PET-OMAD-S (machine-learned potential) gives orthorhombic ordered Sb₀.₅PAs₀.₅Ga (No. 44) (-3% biaxial strain in the (100) plane) a volume of 21 Å^3/atom.